A Co dopant on a vanadium site in V2MgO4 in I4_1/amd, tetragonal (1 of 8 replaced) was studied in HSE06, where its density of states within about 0.4 eV of the Fermi energy equals 0.004 states/eV per atom, its cell spin magnetic moment equals 0.000 Bohr magnetons and its largest single-site spin moment (m_max) equals 2.664 Bohr magnetons.
AlTa5Si2 in I4/mcm, tetragonal was studied in r²SCAN, where its density of states within about 0.4 eV of the Fermi energy equals 0.247 states/eV per atom.
Within HSE03, a neutral vacant Nb site (site 2 of 2) in NbTi in I4/mmm, tetragonal (32-atom host supercell) is found to have a density of states within about 0.4 eV of the Fermi energy of 1.277 states/eV per atom.
As substituting for Te in Cu2CdGeSe2Te2 in Fmm2 (1 in 8) was studied in PBEsol, where its density of states within about 0.4 eV of the Fermi energy equals 0.276 states/eV per atom.